We ran harmonic transition-state theory on optB88-vdW//rev-vdW-DF2 on CH3OH* dissociation to CH3O* and H* on the Mo(110) surface at a Cp precoverage of 2.3 nm⁻² (surface cell area 1.75 nm²) (remark: the same calculation in rev-vdW-DF2 missed its lab check on clean surfaces' barriers; the barrier may be too high, as the path starts above the reactants' lowest state) and found that its log10 k_fwd (s⁻¹) at 200 °C is 9.8, its log10 k_fwd (s⁻¹) at 300 °C is 10.4, its log10 k_fwd (s⁻¹) at 400 °C is 10.8 and its log10 of the reverse reaction rate per site in s⁻¹ at unit coverages and 300 °C is -3.7.
When the reaction Ta(NH2)I2* → Ta(NH)I2* + H* on N-terminated ε-TaN(10-11) is calculated with harmonic transition-state theory on rev-vdW-DF2 (remark: this method missed its lab check on barriers), the log10 k_fwd (s⁻¹) at 200 °C is 7.6, the log10 k_fwd (s⁻¹) at 300 °C is 8.5, the log10 k_fwd (s⁻¹) at 400 °C is 9.1 and the log10 of the reverse reaction rate per site in s⁻¹ at unit coverages and 300 °C is -5.0.